Calculated properties

DFT (r2SCAN) predicts that an O atom (bonded to 1 In and 2 Zn; 3.93 Å from the defect) at interstitial H (charge +1; as a hydroxyl; nearest metals Zn at 2.4 Å, Zn at 2.5 Å, Zn at 2.5 Å, Zn at 2.6 Å and Zn at 2.7 Å) in a-In-Zn-O (cation ratio In:Zn = 1:5) (remark: such values missed their lab check; a learned potential made the glass; includes a lasting rearrangement of the glass; the sign means little, as η is near 1) has a ¹⁷O C_Q of -3.26 MHz and an EFG asymmetry parameter η of 0.98. HSE06 on r²SCAN geometries predicts that an O atom (bonded to 3 In at 2.12 to 2.21 Å) in In-Ga-Zn oxide (amorphous, 4:2:3 metal atomic ratio) (quenched sample no. 5, free of defects) (remark: such values missed their lab check; a learned potential made the glass) has a ¹⁷O C_Q of 3.94 MHz. DFT (r2SCAN) gives an O atom (of a hydroxyl; neighbours Ga at 1.89 Å (which has 5 O), In at 2.08 Å (5 O); H at 1.013 Å; 1.01 Å from the defect) at interstitial H (charge +1; as a hydroxyl; nearest metals Ga at 2.5 Å, In at 2.6 Å, In at 2.7 Å, In at 2.9 Å and Ga at 2.9 Å) in amorphous InGaZnO4 (a-InGaZnO4) (remark: such values missed their lab check; a learned potential made the glass; includes a lasting rearrangement of the glass; the sign means little, as η is near 1) a ¹⁷O C_Q of 3.66 MHz and an EFG asymmetry parameter η of 0.98. LAK on r²SCAN geometries predicts that an O atom (bonded to 2 In and 2 Ga at 1.92 to 2.36 Å) in In-Ga-Zn oxide (amorphous, 2:3:1 metal atomic ratio) (quenched sample no. 1, free of defects) (remark: such values missed their lab check; a learned potential made the glass) has a ¹⁷O C_Q of 2.33 MHz. HSE06 on r²SCAN geometries predicts that an O atom (bonded to 1 In and 3 Zn; to 1 Ga and 3 Zn without the defect; 2.61 Å from the defect) at an O vacancy (charge +2; the missing O was bonded to 1 In, 2 Ga and 1 Zn; nearest metals Zn at 2.0 Å, In at 2.1 Å, Ga at 2.2 Å, Ga at 2.3 Å and In at 3.7 Å) in In-Ga-Zn oxide (amorphous, 3:1:2 metal atomic ratio) (remark: such values missed their lab check; a learned potential made the glass; includes a lasting rearrangement of the glass) has a ¹⁷O C_Q of 4.74 MHz. LAK on r²SCAN geometries gives an O atom (bonded to 3 Ga at 1.89 to 1.94 Å) in amorphous In-Ga-Zn oxide (In:Ga:Zn = 2:2:1) (defect-free, quenched sample 4) (remark: such values missed their lab check; a learned potential made the glass) a ¹⁷O C_Q of 5.12 MHz. DFT (r2SCAN) gives an O atom (bonded to 2 In and 2 Zn at 1.97 to 2.22 Å) in a-In-Zn-O (cation ratio In:Zn = 1:1) (quenched sample no. 2, free of defects) (remark: such values missed their lab check; a learned potential made the glass) a ¹⁷O C_Q of -1.60 MHz and an EFG asymmetry parameter η of 0.81. DFT (r2SCAN) predicts that an O atom (neighbours Ga at 1.83 Å (which has 4 O), In at 2.11 Å (6 O), In at 2.12 Å (5 O); 2.74 Å from the defect) at an O vacancy holding one H (charge +1; as H on metal; the missing O was bonded to 2 In and 1 Ga; nearest metals Ga at 1.7 Å, In at 2.1 Å, In at 2.8 Å, Ga at 3.1 Å and Ga at 3.2 Å) in a-In-Ga-O (cation ratio In:Ga = 1:1) (remark: such values missed their lab check; a learned potential made the glass; the sign means little, as η is near 1) has a ¹⁷O C_Q of -5.14 MHz and an EFG asymmetry parameter η of 0.93. r²SCAN with semicore states predicts that an O atom (bonded to 4 In at 2.11 to 2.18 Å) in amorphous In2O3 (a-In2O3) (quenched sample no. 1, free of defects) (remark: such values missed their lab check; a learned potential made the glass) has a ¹⁷O C_Q of 3.07 MHz. LAK on r²SCAN geometries predicts that an O atom (bonded to 2 In and 1 Zn; 2.79 Å from the defect) at an O vacancy (charge +2; the missing O was bonded to 3 In; nearest metals In at 2.1 Å, In at 2.2 Å, In at 2.3 Å, In at 3.2 Å and In at 3.3 Å) in In-Ga-Zn oxide (amorphous, 3:1:1 metal atomic ratio) (remark: such values missed their lab check; a learned potential made the glass) has a ¹⁷O C_Q of -5.07 MHz. r²SCAN with semicore states gives an O atom (bonded to 2 In, 1 Ga and 1 Zn at 1.93 to 2.14 Å) in amorphous In-Ga-Zn oxide (In:Ga:Zn = 2:1:2) (defect-free, quenched sample 1) (remark: such values missed their lab check; a learned potential made the glass) a ¹⁷O C_Q of -1.79 MHz. DFT (r2SCAN) predicts that an O atom (bonded to 3 In; 3.94 Å from the defect) at an O vacancy (charge 0; the missing O was bonded to 4 In; nearest metals In at 1.7 Å, In at 1.9 Å, In at 2.4 Å, In at 2.7 Å and In at 3.6 Å) in In-Ga-Zn oxide (amorphous, 2:1:1 metal atomic ratio) (remark: such values missed their lab check; a learned potential made the glass) has a ¹⁷O C_Q of -5.21 MHz and an EFG asymmetry parameter η of 0.75. HSE06 on r²SCAN geometries gives an O atom (bonded to 3 Ga; 3.31 Å from the defect) (the lower in coupling of 2 such) at an O vacancy holding one H (charge -1; as H on metal; the missing O was bonded to 3 Ga; nearest metals Ga at 1.7 Å, Ga at 1.9 Å, Ga at 2.3 Å, Ga at 3.4 Å and Ga at 3.6 Å) in amorphous Ga2O3 (a-Ga2O3) (remark: such values missed their lab check; a learned potential made the glass; metals trap two of the electrons, and in HSE06 such forms are almost never as stable as charge +1) a ¹⁷O C_Q of 5.45 MHz. LAK on r²SCAN geometries predicts that an O atom (bonded to 4 In; 3.12 Å from the defect) at an O vacancy holding two H (charge 0; as two H on metals; the missing O was bonded to 4 In; nearest metals In at 2.1 Å, In at 2.2 Å, In at 2.7 Å, In at 3.0 Å and In at 3.5 Å) in a-In-Zn-O (cation ratio In:Zn = 2:1) (remark: such values missed their lab check; a learned potential made the glass; the structure isn't a minimum in HSE06) has a ¹⁷O C_Q of 1.90 MHz. HSE06 on r²SCAN geometries predicts that an O atom (bonded to 2 Ga and 2 Zn; 2.72 Å from the defect) at an O vacancy holding one H (charge +1; as H on metal; the missing O was bonded to 2 Ga and 1 Zn; nearest metals Zn at 1.9 Å, Ga at 1.9 Å, Ga at 1.9 Å, Ga at 3.2 Å and Ga at 3.4 Å) in In-Ga-Zn oxide (amorphous, 1:1:4 metal atomic ratio) (remark: such values missed their lab check; a learned potential made the glass) has a ¹⁷O C_Q of 4.11 MHz. DFT (r2SCAN) gives an O atom (bonded to 4 In at 2.06 to 2.33 Å) in a-In-Ga-O (cation ratio In:Ga = 3:1) (quenched sample no. 2, free of defects) (remark: such values missed their lab check; a learned potential made the glass) a ¹⁷O C_Q of -2.90 MHz and an EFG asymmetry parameter η of 0.29. LAK on r²SCAN geometries predicts that an O atom (bonded to 2 Ga and 1 Zn; 2.83 Å from the defect) at interstitial H (charge -1; as H on metal; nearest metals Ga at 1.6 Å, Zn at 1.8 Å, Ga at 3.0 Å, Ga at 3.3 Å and Zn at 3.4 Å) in In-Ga-Zn oxide (amorphous, 1:3:2 metal atomic ratio) (remark: such values missed their lab check; a learned potential made the glass; usually not the lowest form at this charge) has a ¹⁷O C_Q of 5.59 MHz. LAK on r²SCAN geometries predicts that an O atom (bonded to 2 In, 1 Ga and 1 Zn; 3.66 Å from the defect) at interstitial H (charge -1; as a hydroxyl; nearest metals Ga at 2.5 Å, In at 2.6 Å, In at 2.7 Å, Ga at 2.8 Å and In at 3.1 Å) in In-Ga-Zn oxide (amorphous, 4:1:1 metal atomic ratio) (remark: such values missed their lab check; a learned potential made the glass; metals trap two of the electrons, and in HSE06 such forms are almost never as stable as charge +1; includes a lasting rearrangement of the glass) has a ¹⁷O C_Q of 2.72 MHz. r²SCAN with semicore states predicts that an O atom (bonded to 3 In and 1 Ga at 1.83 to 2.49 Å) in a-In-Ga-O (cation ratio In:Ga = 2:1) (quenched sample no. 1, free of defects) (remark: such values missed their lab check; a learned potential made the glass) has a ¹⁷O C_Q of 3.96 MHz. LAK on r²SCAN geometries gives an O atom (bonded to 2 In and 1 Zn; to 2 In and 2 Zn without the defect; 3.64 Å from the defect) at an O vacancy (charge +2; the missing O was bonded to 2 Ga and 1 Zn; nearest metals Ga at 1.7 Å, Zn at 1.9 Å, Ga at 1.9 Å, Zn at 3.3 Å and In at 3.3 Å) in In-Ga-Zn oxide (amorphous, 1:1:2 metal atomic ratio) (remark: such values missed their lab check; a learned potential made the glass; the structure isn't a minimum in HSE06; includes a lasting rearrangement of the glass) a ¹⁷O C_Q of 3.46 MHz. r²SCAN with semicore states gives an O atom (bonded to 3 Ga at 1.84 to 1.89 Å) in amorphous Ga-Zn oxide (Ga:Zn = 5:1) (defect-free, quenched sample 1) (remark: such values missed their lab check; a learned potential made the glass) a ¹⁷O C_Q of 5.08 MHz. LAK on r²SCAN geometries gives an O atom (bonded to 1 Ga and 3 Zn; to 3 Zn without the defect; 2.78 Å from the defect) at interstitial H (charge -1; as H on metal; nearest metals Zn at 1.7 Å, In at 2.0 Å, In at 2.6 Å, Zn at 3.0 Å and Ga at 3.1 Å) in amorphous In-Ga-Zn oxide (In:Ga:Zn = 5:1:6) (remark: such values missed their lab check; a learned potential made the glass; usually not the lowest form at this charge) a ¹⁷O C_Q of 1.58 MHz. DFT (r2SCAN) predicts that an O atom (bonded to 1 In and 2 Ga; 3.47 Å from the defect) at an O vacancy holding two H (charge 0; as two H on metals; the missing O was bonded to 1 In and 2 Ga; nearest metals Ga at 2.1 Å, Ga at 2.4 Å, In at 2.5 Å, Ga at 2.9 Å and Ga at 3.3 Å) in In-Ga-Zn oxide (amorphous, 1:4:1 metal atomic ratio) (remark: such values missed their lab check; a learned potential made the glass) has a ¹⁷O C_Q of 3.85 MHz and an EFG asymmetry parameter η of 0.64. DFT (r2SCAN) gives an O atom (bonded to 1 Ga and 2 Zn; 4.00 Å from the defect) at an O vacancy holding one H (charge +1; as H on metal; the missing O was bonded to 4 Zn; nearest metals Zn at 1.8 Å, Zn at 2.0 Å, Zn at 2.5 Å, Zn at 3.0 Å and Ga at 3.0 Å) in amorphous Ga-Zn oxide (Ga:Zn = 1:2) (remark: such values missed their lab check; a learned potential made the glass) a ¹⁷O C_Q of 5.05 MHz and an EFG asymmetry parameter η of 0.58. DFT (r2SCAN) gives an O atom (bonded to 3 In; 3.50 Å from the defect) at an O vacancy (charge 0; the missing O was bonded to 4 In; nearest metals In at 1.8 Å, In at 2.0 Å, In at 2.8 Å, In at 2.8 Å and In at 3.7 Å) in amorphous In-Zn oxide (In:Zn = 5:1) (remark: such values missed their lab check; a learned potential made the glass; the structure isn't a minimum in HSE06; it may ionize in a larger cell; includes a lasting rearrangement of the glass) a ¹⁷O C_Q of 3.64 MHz and an EFG asymmetry parameter η of 0.35. DFT (r2SCAN) gives an O atom (bonded to 2 Ga and 1 Zn at 1.85 to 1.90 Å) in In-Ga-Zn oxide (amorphous, 1:3:6 metal atomic ratio) (quenched sample no. 4, free of defects) (remark: such values missed their lab check; a learned potential made the glass) a ¹⁷O C_Q of 4.65 MHz and an EFG asymmetry parameter η of 0.64. LAK on r²SCAN geometries gives an O atom (bonded to 2 In and 2 Zn; 2.83 Å from the defect) at an O vacancy holding two H (charge +2; as one H on metal and a hydroxyl; the missing O was bonded to 3 In and 1 Ga; nearest metals Ga at 1.8 Å, In at 2.3 Å, In at 2.3 Å, In at 2.3 Å and In at 3.5 Å) in In-Ga-Zn oxide (amorphous, 5:1:3 metal atomic ratio) (remark: such values missed their lab check; a learned potential made the glass) a ¹⁷O C_Q of 2.43 MHz. HSE06 on r²SCAN geometries predicts that an O atom (bonded to 4 In at 2.09 to 2.52 Å) in In-Ga-Zn oxide (amorphous, 2:1:3 metal atomic ratio) (quenched sample no. 1, free of defects) (remark: such values missed their lab check; a learned potential made the glass) has a ¹⁷O C_Q of 1.83 MHz. HSE06 on r²SCAN geometries predicts that an O atom (bonded to 2 In and 1 Ga; 3.73 Å from the defect) at an O vacancy (charge 0; the missing O was bonded to 4 In; nearest metals In at 1.7 Å, In at 2.3 Å, In at 2.6 Å, In at 2.7 Å and Ga at 3.4 Å) in In-Ga-Zn oxide (amorphous, 10:1:1 metal atomic ratio) (remark: such values missed their lab check; a learned potential made the glass; it may ionize in a larger cell) has a ¹⁷O C_Q of 4.65 MHz.